With DFT (PBEsol), we obtain for Ga substituting for Al (next to 8 Al, 1 Cu, 2 Ti and 1 W) in Ti2WCuAl8 (space group Amm2) (1 in 24) a density of states within about 0.4 eV of the Fermi energy of 0.444 states/eV per atom.
Calculations on substitutional fluorine on the boron site (F_B) (site 1 of 2) in Y3Fe4B4C3 (space group No. 139) (12.5% F) with r2SCAN meta-GGA yield a density of states within about 0.4 eV of the Fermi energy of 0.431 states/eV per atom, a spin polarization near the Fermi level of -39.33 %, a net spin magnetisation per cell of 18.59 μ_B and a largest atomic spin magnetic moment of 2.610 μ_B.